At the r²SCAN level, the (1 0 0) facet of rock-salt SrTe shows an ionisation energy of 4.72 eV. At the r²SCAN level, CuSiV (P2₁/c) shows a mass per unit volume of 6.37 g/cm^3, an energy above the convex hull of competing phases of 43 meV/atom, an energy of cohesion of 4.75 eV atom⁻¹ and a density of states at the Fermi level of 0.45 per eV per atom. According to r2SCAN+rVV10, Ag3RuCl6 (R-3) has a calculated minimum vertical gap between the valence and conduction bands of 0.50 eV. According to r²SCAN, CaCoTe₄Zn₂ (P3m1) has a V/N of 27.3 Å³ per atom.